Computed values

r²SCAN gives MgAs2 (I4_122) (remark: the crystal is unstable) a reaction energy ΔE_rxn for loss of As(s) of -0.04 eV per As atom.